DFT results

When La$_{5}$As$_{4}$Se (Immm) is calculated with r2SCAN+rVV10, the volume per atom is 29 A^3/atom.